First-principles data

Calculations on the (101) surface of Hf5SnSb2 in I4/mcm (7.5 Å film) with vdW-DF-C09 (remark: doubtful: it includes the strain energy of another functional's geometry) yield a surface energy per unit area of 1.7 J m-2.
Calculations on the (100) face of ZrTa2WC4 in I-4m2 (6.7 Å film) with GGA-PBEsol yield a surface energy per unit area of 1.7 J m-2.
With HSE12s, we obtain for the (10-10) face of Mo2PtC in P-3m1 (7.5 Å film) (remark: doubtful: it includes the strain energy of another functional's geometry) a surface energy per unit area of 2.3 J m-2.
With GGA-PBEsol, we obtain for the (100) face of BaPt4Si4 in I4/m (12.7 Å film) a surface energy per unit area of 1.4 J m-2.
Calculations on the (100) surface of TaCo2Ni in I-4m2 (5.4 Å film) with vdW-DF-cx (remark: doubtful: it includes the strain energy of another functional's geometry) yield a surface energy per unit area of 3.5 J m-2.
Calculations on the (10-10) surface of Y3PdIn2Al3 in P-62m (18.5 Å film) with HSE (remark: doubtful: it includes the strain energy of another functional's geometry) yield a surface energy per unit area of 1.2 J m-2.
With r2SCAN+D3(BJ), we obtain for the (110) face of SrAgBi in F-43m (7.5 Å film) a surface energy per unit area of 0.7 J m-2.
Calculations on the (10-10) face of NbMo2 in P-3m1 (15.5 Å film) with GGA-PBEsol yield a surface energy per unit area of 3.1 J m-2.
Calculations on the (110) face of RuZn4 in I4/m (17.7 Å film) with rev-vdW-DF2 (remark: doubtful: it includes the strain energy of another functional's geometry) yield a surface energy per unit area of 1.2 J m-2.
Calculations on the (001) surface of Ag2Te3 in Immm (14.9 Å film) with GGA-PBEsol yield a surface energy per unit area of 0.2 J m-2.
With HSE, we obtain for the (110) face of Ga2GeSe in I-42d (4.0 Å film) a surface energy per unit area of 0.4 J m-2.
With GGA-PBEsol, we obtain for the (101) face of La5In3 in I4/mcm (8.3 Å film) a surface energy per unit area of 0.9 J m-2.
With GGA-PBEsol, we obtain for the (010) face of Hf3PTe3 in P2_1/m (7.6 Å film) a surface energy per unit area of 1.1 J m-2.
Calculations on the (100) surface of CoPt3Ni2 in C2/m (6.5 Å film) with PBEsol+SOC (remark: doubtful: it includes the strain energy of another functional's geometry) yield a surface energy per unit area of 1.9 J m-2.
Calculations on the (11-20) face of CoPt3 in R-3m (5.4 Å film) with HSE12s (remark: doubtful: it includes the strain energy of another functional's geometry) yield a surface energy per unit area of 2.2 J m-2.
Calculations on the (001) face of Ti2NbAl9 in Immm (11.5 Å film) with r²SCAN yield a surface energy per unit area of 2.0 J m-2.
With PET-MAD-S 1.6 (machine-learned potential), we obtain for the (100) face of dizirconium silicide in I4/mmm (9.7 Å film) a surface energy per unit area of 1.9 J m-2.
Calculations on the (100) face of SrIr2SnSb in P4/nmm (6.6 Å film) with GGA-PBEsol yield a surface energy per unit area of 1.0 J m-2.
With r²SCAN, we obtain for the (010) face of In4AlAs3Sb2 in Cm (4.4 Å film) a surface energy per unit area of 0.4 J m-2.
With GGA-PBEsol, we obtain for the (11-20) surface of La2PTe in R3m (4.2 Å film) a surface energy per unit area of 0.9 J m-2.
Calculations on the (010) face of MgNi5 in Cmmm (10.7 Å film) with WC (remark: doubtful: it includes the strain energy of another functional's geometry) yield a surface energy per unit area of 3.0 J m-2.
Calculations on the (100) face of cobalt phosphosulfide in P2_1/c (10.7 Å film) with HSE (remark: doubtful: it includes the strain energy of another functional's geometry) yield a surface energy per unit area of 0.8 J m-2.
Calculations on the (010) face of BaSI in C2/m (6.4 Å film) with HSE yield a surface energy per unit area of 0.2 J m-2.
Calculations on the (11-20) face of In3GaP2Sb2 in R3m (4.3 Å film) with DFT-LDA (remark: doubtful: it includes the strain energy of another functional's geometry) yield a surface energy per unit area of 0.5 J m-2.